Calculated properties

## Ge4SSe2Te (space group Pm), Ga substituting for Ge (next to 2 Se and 1 Te), 25% Ga
rev-vdW-DF2 results
calculated gap between filled and empty levels: 0.000 eV

## Sn₂TiS₂Se₄ (space group P3̄m1, trigonal), P_Se (next to 3 Ti), 1 out of 16
LDA results
remark: doubtful: the moment doesn't fit the electron count, so bands are partly filled on this k-mesh
calculated gap between filled and empty levels: 0.000 eV

## CoHfYAs₂ (space group P6₃mc, hexagonal)
SCAN results
calculated gap between filled and empty levels: 0.178 eV

## Al₂In₂AsSb₃ (space group P3m1, trigonal), neutral Sb_In (next to 4 Sb), supercell size: 32 atoms
r2SCAN results
calculated gap between filled and empty levels: 0.000 eV

## ordered Ga₀.₆₂₅Al₀.₃₇₅As (space group R3m, rhombohedral), Pb_Al (site 2 of 3), 1 out of 9
TM results
calculated gap between filled and empty levels: 0.000 eV

## YbOBr (space group P4/nmm)
r2SCAN+D3(BJ) results
remark: doubtful
calculated gap between filled and empty levels: 0.000 eV

## Zn₃SbI₃ (space group Pm, monoclinic), neutral Zn_Sb, supercell size: 28 atoms
HLE16 results
calculated gap between filled and empty levels: 0.325 eV

## Al₂Ga₃N₂P₃ (space group I4̄m2, tetragonal), neutral Liᵢ, supercell size: 50 atoms
PBEsol results
calculated gap between filled and empty levels: 0.000 eV

## GaIn₇As₆Sb₂ (space group Pm, monoclinic), Hg_In (site 4 of 7), Hg doping level: 7.14%
r2SCAN results
calculated gap between filled and empty levels: 0.000 eV

## Y2CS (space group R-3m)
PBEsol results
calculated gap between filled and empty levels: 0.000 eV

## SiGe (space group R3), Al substituting for Ge (next to 2 Ge and 2 Si), 1 in 16
HSE06 results
calculated gap between filled and empty levels: 0.000 eV

## rock-salt AgCl (space group Fm-3m), Pt substituting for Ag, 1 in 16
HISS results
calculated gap between filled and empty levels: 1.537 eV
net spin moment of the cell: 1 μB
largest spin moment on one atom: 0.756 μB

## cubic BaSi₂, Sr_Ba, 1 out of 8
AM05 results
calculated gap between filled and empty levels: 0.063 eV

## SbAs₃Te₆ (space group P2₁/m, monoclinic), Pb_As (site 1 of 3), 1 out of 12
vdW-DF2 results
calculated gap between filled and empty levels: 0.000 eV

## paraguanajuatite (Bi₂Se₃), Ti_Bi, 1 out of 14
RS-DDH results
remark: doubtful: the run may have ended in a false, metastable or unconverged electronic or spin state
calculated gap between filled and empty levels: 0.336 eV
largest spin moment on one atom: 0.036 μB

## In₂ZnSe₄ (space group I4₁/amd, tetragonal)
optB88-vdW results
calculated gap between filled and empty levels: 0.086 eV

## chalcopyrite InAgS₂, vanadium on the Ag site, V doping level: 25%
HSE06 results
remark: doubtful: the moment doesn't fit the electron count, so bands are partly filled on this k-mesh
calculated gap between filled and empty levels: 0.000 eV
net spin moment of the cell: 3.738 μB
largest spin moment on one atom: 2.720 μB

## Ga₆NPAs₄ (space group Cm, monoclinic)
PBEsol results
calculated gap between filled and empty levels: 0.000 eV

## Sn₅Ge₈C (space group Cm, monoclinic)
N12 results
calculated gap between filled and empty levels: 0.000 eV

## RbCsTeF₆ (space group P3, trigonal), neutral V_F (4-fold site), supercell size: 27 atoms
PBEsol results
calculated gap between filled and empty levels: 0.882 eV

## MoLi₂OF₅ (space group Cm, monoclinic), neutral Cuᵢ, supercell size: 27 atoms
revM11 results
calculated gap between filled and empty levels: 6.719 eV
net spin moment of the cell: 4 μB
largest spin moment on one atom: 1.741 μB

## ordered Hg₀.₂₅Zn₀.₇₅Te (space group R3m, rhombohedral), Al_Zn (site 3 of 3), Al doping level: 8.33%
vdW-DF-cx results
calculated gap between filled and empty levels: 0.000 eV

## Al₂Ga₂BAs₅ (space group R3m, rhombohedral), neutral Asᵢ, supercell size: 40 atoms
LDA results
calculated gap between filled and empty levels: 0.000 eV

## LaCu2BiO2Te2 (space group P4mm)
OFR2 results
calculated gap between filled and empty levels: 0.066 eV